{"formula": "delta-Pd₂Al₃", "case": "substitutional lead on the palladium site (Pb_Pd), 3.57% Pb-doped", "xc": "HSE", "density of states within about 0.4 eV of the Fermi level [states/eV per atom]": 0.180}
{"formula": "Fe₃O₄", "sg": "Amm2", "case": "substitutional platinum on the iron site (Pt_Fe) (site 1 of 2), sublattice concentration 1/18", "xc": "SOGGA", "density of states within about 0.4 eV of the Fermi level [states/eV per atom]": 0.573, "spin polarisation near the Fermi level [%]": 0.30, "net spin moment of the cell [μB]": 4.058, "largest spin moment on one atom [μB]": 3.698}
{"formula": "Nb5Ir7", "sg": "Pmm2", "case": "neutral Ir vacancy (site 3 of 5), 24-atom cell", "xc": "r²SCAN", "mean outward shift of the defect site's first shell of neighbours [Å]": -0.026, "largest shift of a host atom [Å]": 0.128}
{"formula": "TiIrCoSi", "sg": "F4̄3m", "case": "substitutional magnesium on the titanium site (Mg_Ti), 25% Mg-doped", "xc": "vdW-DF2", "remark": "not the ground state", "net spin moment of the cell [μB]": 6, "largest spin moment on one atom [μB]": 1.227}
{"formula": "Ba₂Se₃", "sg": "Cmc2₁", "case": "neutral selenium vacancy (V_Se) (site 3 of 3), 30-atom cell, Se-rich growth conditions", "xc": "HSE", "defect formation energy [eV]": 0.36}
{"formula": "CaLa₂Cu₄Si₄", "sg": "Immm", "case": "neutral lanthanum-on-copper antisite defect (La_Cu) (4-fold site), 33-atom host supercell", "xc": "HSEsol", "density of states within about 0.4 eV of the Fermi level [states/eV per atom]": 0.366}
{"formula": "Ca2CuAl3", "sg": "P63/mmc", "case": "(10-10) surface, 14.5 Å film", "xc": "r²SCAN", "work function [eV]": 2.93}
{"formula": "MoRu₂", "sg": "P3m1", "case": "substitutional manganese on the molybdenum site (Mn_Mo) (site 2 of 4), 25% Mn-doped", "xc": "GGA-PBEsol", "lattice constant a [Å]": 2.709, "lattice constant c [Å]": 25.70, "mean distance from the doped site to its 12 nearest neighbours [Å]": 2.610, "change in volume per atom [%]": -2.723}